{"formula": "amorphous InGaZnO4 of low density (4.75 g/cm³)", "case": "Ga atom (bonded to 4 O; 3.19 Å from the defect) at an O vacancy holding two H (charge 0; as two H on metals; the missing O was bonded to 2 In and 1 Ga; nearest metals Ga at 1.7 Å, In at 2.0 Å, In at 2.4 Å, Ga at 3.3 Å and Zn at 3.8 Å)", "xc": "DFT-r2SCAN", "remark": "not checked against measurements; a learned potential made the glass; with the core hole its sign may differ", "Ga 1s BE shift (initial state only) vs. mean Ga BE of the defect-free film [eV]": -0.10, "Ga 1s binding energy shift in the initial-state approximation, relative to the same atom without the defect [eV]": 0.03}